1. ordered Ba0.5Ca0.5Se0.5S0.5 (space group P1): HSE06 hole mass (harmonic mean over directions) 0.521 m_e, energy of mixing from BaCaS2 and BaCaSe2 in the R-3m structure 7.313 meV/atom
2. Ba2SrAs2 (barium strontium arsenide) (space group P-3m1): vdW-DF2 hole mass (harmonic mean over directions) 0.358 m_e
3. Sn2PbSiO8 (space group Cmm2): PBEsol hole mass (harmonic mean over directions) 1.603 m_e, shear modulus (Hill average) 88.78 GPa, Young's modulus (Hill average) 231.2 GPa, Poisson's ratio (Hill average) 0.302, longitudinal speed of sound in a polycrystal 6.561 km/s
4. ordered Ag3AuTe1.5Se0.5 (space group R3): mBEEF hole mass (harmonic mean over directions) 0.871 m_e